Calculated properties

| formula | system | method | shortest Rh-C distance to the leaving group in the reactant geometry [Å] | d_max(Rh-C) to the leaving ligand in the reactant [Å] | overall Wiberg-Mayer bond order between the leaving ligand and the rest of the complex | Bader charge of the leaving ligand in the reactant [e] | electronic dissociation energy with fragments kept at their geometries in the reactant [kJ mol⁻¹] |
|---|---|---|---|---|---|---|---|
| the gas-phase reaction Rh(C5Me5)(cod) → Rh(cod) + C5Me5 | cod: 1,5-cyclooctadiene | PBE0-D3(BJ) | 2.198 | 2.269 | 1.05 | -0.19 | 419 |
| the gas-phase reaction Rh(allyl)(CO)3 → Rh(CO)3 + allyl | - | PBE0-D3(BJ) | 2.141 | 2.204 | 1.13 | -0.09 | 340 |
| gas-phase reaction RhCp(C2H4)2 → Rh(C2H4)2 + Cp | - | PBE0-D3(BJ) | 2.208 | 2.271 | 1.09 | -0.22 | 424 |
| the gas-phase reaction Rh(allyl)(C2H4)2 → Rh(allyl)(C2H4) + C2H4 | - | PBE0-D3(BJ) | 2.144 | 2.167 | 0.86 | -0.13 | 195 |
| gas-phase reaction RhCp(CO)2 → Rh(CO)2 + Cp | - | PBE0-D3(BJ) | 2.235 | 2.288 | 0.95 | -0.19 | 416 |
| gas-phase reaction RhCp(C2H4)2 → RhCp(C2H4) + C2H4 | - | PBE0-D3(BJ) | 2.106 | 2.109 | 1.07 | -0.14 | 256 |
| gas-phase reaction Rh(iPr-amd)(cod) → Rh(iPr-amd) + cod | cod: 1,5-cyclooctadiene, iPr-amd: N,N'-diisopropylacetamidinato | PBE0-D3(BJ) | 2.096 | 2.124 | 1.99 | -0.15 | 477 |